Task: estimate the DFT (PBEsol) result for Zr2CSn MAX phase [P63/mmc] (-0.75% biaxial strain parallel to (0001)).
Answer: density of states within about 0.2 eV of the Fermi level 0.402 states/eV per atom, energy relative to the unstrained cell 1.468 meV/atom and mean in-plane stress, positive in tension -1.729 GPa

Q: What does LDA (VWN) give for La2Cu2In [P4/mbm]?
A: The density of states within about 0.2 eV of the Fermi level is 0.768 states/eV per atom.

Task: estimate the PBE+D3(BJ) result for niobium diselenide [P63/mmc].
Answer: resistivity times mean free path, ρλ (along c) 28.36 10⁻¹⁶ Ω m²

Q: What does DFT (PBE) give for Sr2TiNbO6 [I4/m] (+2% biaxial strain parallel to (001))?
A: The lattice constant a is 5.760 Å, the lattice constant c is 7.931 Å, the density is 5.200 g/cm³, the mean distance to the nearest neighbour is 2.164 Å, the shortest distance from Nb to its first shell of neighbours is 1.996 Å and the longest distance from Nb to its first shell of neighbours is 2.040 Å.

Q: What does EAM (force field) give for L11 NiCu?
A: The volume is 11.4 Å³/atom.

Task: estimate the HSE03 result for Si2GeN4 [P21/m].
Answer: computed smallest direct gap 5.137 eV

Task: estimate the DFT (PBEsol) result for Sc3AlO6 [R3] (remark: doubtful).
Answer: mean electron effective mass 2.41 m_e

Q: What does DFT (PBEsol) give for Cu2InScO4 [P-3m1] (remark: doubtful)?
A: The mean electronic relative permittivity is 5.781 and the long-wavelength refractive index (mean over directions) is 2.404.

Q: What does AM05 give for zirconium carbide [R-3m]?
A: The density of states within about 0.2 eV of the Fermi level is 0.532 states/eV per atom.

Task: estimate the DFT (PBEsol) result for cubic ReO3 [Pm-3m] (+0.5% biaxial strain in the (110) plane) (remark: without LO-TO splitting).
Answer: highest zone-center phonon frequency 718 cm-1

Task: estimate the DFT (PBEsol) result for Ga3Al3P4As2 [Pmm2] (ε_[010] = +1%, uniaxial).
Answer: volume 21.5 Å³/atom

Q: What does DFT-LDA give for HfMoSe4 [P2/m] (remark: doubtful: it includes the strain energy of another functional's geometry)?
A: The formation energy is -0.85 eV/atom.

Task: estimate the HSE06@PBE result for a two-dimensional crystal of InGaTe2.
Answer: computed smallest direct gap 2.066 eV

Q: What does PBE+D3(BJ) give for InGaSSe [R3m] (-1.6% biaxial strain parallel to (0001))?
A: The strain normal to the (0001) plane is 1.010 %.

Task: estimate the DFT (r2SCAN) result for Li4FeF7 [F-43m] (remark: doubtful).
Answer: hole mass (harmonic mean over directions) 4.892 m_e

Task: estimate the rev-vdW-DF2 result for iron selenide [P4/nmm] (remark: doubtful).
Answer: formation energy -0.28 eV/atom
As measured, it has a formation enthalpy of -69 kJ/mol, or -0.358 eV/atom (298 K).